Calculated properties

Calculations on Zr2Pt9Cu (space group P4/mmm) with r²SCAN yield an abs. cross section per particle volume (small sphere in water, 400–700 nm) of 9.9 μm²/μm³ and an abs. cross section per particle volume (small sphere in water, 700–1350 nm) of 3.5 μm²/μm³.
With r²SCAN, we obtain for Y2Pt3ZnSi4 (space group P-4m2) an abs. cross section per particle volume (small sphere in water, 400–700 nm) of 17 μm²/μm³ and an abs. cross section per particle volume (small sphere in water, 700–1350 nm) of 8.5 μm²/μm³.
With r²SCAN, we obtain for V2Ru5As (space group Pbam) an abs. cross section per particle volume (small sphere in water, 400–700 nm) of 6.0 μm²/μm³ and an abs. cross section per particle volume (small sphere in water, 700–1350 nm) of 1.9 μm²/μm³.
Calculations on La5Zn5Ga2 (space group C2/m) with r²SCAN yield an abs. cross section per particle volume (small sphere in water, 400–700 nm) of 22 μm²/μm³ and an abs. cross section per particle volume (small sphere in water, 700–1350 nm) of 5.8 μm²/μm³.
With r²SCAN, we obtain for Ti3FeB7 (space group Cmcm) an abs. cross section per particle volume (small sphere in water, 400–700 nm) of 13 μm²/μm³ and an abs. cross section per particle volume (small sphere in water, 700–1350 nm) of 5.3 μm²/μm³.
With r²SCAN, we obtain for Sr2Ir4InGa3 (space group P-4m2) an abs. cross section per particle volume (small sphere in water, 400–700 nm) of 18 μm²/μm³ and an abs. cross section per particle volume (small sphere in water, 700–1350 nm) of 5.1 μm²/μm³.
Calculations on Dy6Ni2Sn (space group Immm) with r²SCAN yield an abs. cross section per particle volume (small sphere in water, 400–700 nm) of 18 μm²/μm³ and an abs. cross section per particle volume (small sphere in water, 700–1350 nm) of 5.7 μm²/μm³.
Calculations on Y2Pd2B2CN (space group P4mm) with r²SCAN yield an abs. cross section per particle volume (small sphere in water, 400–700 nm) of 16 μm²/μm³ and an abs. cross section per particle volume (small sphere in water, 700–1350 nm) of 15 μm²/μm³.
With r²SCAN, we obtain for Y3Mg2Ag3 (space group Immm) an abs. cross section per particle volume (small sphere in water, 400–700 nm) of 29 μm²/μm³ and an abs. cross section per particle volume (small sphere in water, 700–1350 nm) of 6.1 μm²/μm³.
With r²SCAN+rVV10, we obtain for Sb3Se4 (space group C2/m) an abs. cross section per particle volume (small sphere in water, 400–700 nm) of 11 μm²/μm³ and an abs. cross section per particle volume (small sphere in water, 700–1350 nm) of 3.4 μm²/μm³.
Calculations on CaPd4As3 (space group P4/mmm) with r²SCAN yield an abs. cross section per particle volume (small sphere in water, 400–700 nm) of 21 μm²/μm³ and an abs. cross section per particle volume (small sphere in water, 700–1350 nm) of 9.1 μm²/μm³.
With r²SCAN, we obtain for NbPd6In (space group P4/mmm) an abs. cross section per particle volume (small sphere in water, 400–700 nm) of 9.6 μm²/μm³ and an abs. cross section per particle volume (small sphere in water, 700–1350 nm) of 2.6 μm²/μm³.
Calculations on YSc2Ga2 (space group P4/mbm) with r²SCAN yield an abs. cross section per particle volume (small sphere in water, 400–700 nm) of 20 μm²/μm³ and an abs. cross section per particle volume (small sphere in water, 700–1350 nm) of 5.3 μm²/μm³.
Calculations on Sc6TcTl2 (space group P-62m) with r²SCAN yield an abs. cross section per particle volume (small sphere in water, 400–700 nm) of 16 μm²/μm³ and an abs. cross section per particle volume (small sphere in water, 700–1350 nm) of 6.2 μm²/μm³.
With r²SCAN, we obtain for Ta3VMo2 (space group P4/mmm) an abs. cross section per particle volume (small sphere in water, 400–700 nm) of 12 μm²/μm³ and an abs. cross section per particle volume (small sphere in water, 700–1350 nm) of 4.4 μm²/μm³.
With r²SCAN, we obtain for D019 La3Al an abs. cross section per particle volume (small sphere in water, 400–700 nm) of 14 μm²/μm³ and an abs. cross section per particle volume (small sphere in water, 700–1350 nm) of 3.7 μm²/μm³.
With r²SCAN+rVV10, we obtain for La2YBi3 (space group I4/mmm) an abs. cross section per particle volume (small sphere in water, 400–700 nm) of 11 μm²/μm³ and an abs. cross section per particle volume (small sphere in water, 700–1350 nm) of 4.4 μm²/μm³.
Calculations on Pd8Cu2Sb (space group C2/m) with r²SCAN yield an abs. cross section per particle volume (small sphere in water, 400–700 nm) of 18 μm²/μm³ and an abs. cross section per particle volume (small sphere in water, 700–1350 nm) of 4.2 μm²/μm³.
Calculations on HfNbNi2Si4 (space group P4mm) with r²SCAN yield an abs. cross section per particle volume (small sphere in water, 400–700 nm) of 12 μm²/μm³ and an abs. cross section per particle volume (small sphere in water, 700–1350 nm) of 4.9 μm²/μm³.
With r²SCAN, we obtain for PdZn2Al (space group P4/mmm) an abs. cross section per particle volume (small sphere in water, 400–700 nm) of 18 μm²/μm³ and an abs. cross section per particle volume (small sphere in water, 700–1350 nm) of 4.1 μm²/μm³.
With r²SCAN, we obtain for Sc6SbAs5 (space group C2/m) an abs. cross section per particle volume (small sphere in water, 400–700 nm) of 12 μm²/μm³ and an abs. cross section per particle volume (small sphere in water, 700–1350 nm) of 4.1 μm²/μm³.
Calculations on BaRh6As4 (space group P-6m2) with r²SCAN yield an abs. cross section per particle volume (small sphere in water, 400–700 nm) of 13 μm²/μm³ and an abs. cross section per particle volume (small sphere in water, 700–1350 nm) of 4.6 μm²/μm³.
With r²SCAN, we obtain for MgZr4Zn3 (space group P4/mmm) an abs. cross section per particle volume (small sphere in water, 400–700 nm) of 13 μm²/μm³ and an abs. cross section per particle volume (small sphere in water, 700–1350 nm) of 4.6 μm²/μm³.
With r²SCAN, we obtain for CoRu3As8 (space group P2/m) an abs. cross section per particle volume (small sphere in water, 400–700 nm) of 4.5 μm²/μm³ and an abs. cross section per particle volume (small sphere in water, 700–1350 nm) of 1.4 μm²/μm³.